Calculated properties

rhombohedral ScGa$_3$O$_6$ (space group R3)
functional: DFT-PBE
E$_f$: -2.22 eV/atom

tetragonal Mg$_2$CdZnSe$_4$ (space group P4/mmm)
functional: DFT-r2SCAN
E$_f$: -1.00 eV/atom